Calculated properties

We ran r2SCAN on trigonal Cd3Be3S5Se in #156 (+1% uniaxial strain along [0001]) and found that its mean electron effective mass is 0.27 electron masses. When rhombohedral lithium bismuthate (LiBiO3) in #167 is calculated with mBJ, the mean electron effective mass is 0.74 electron masses.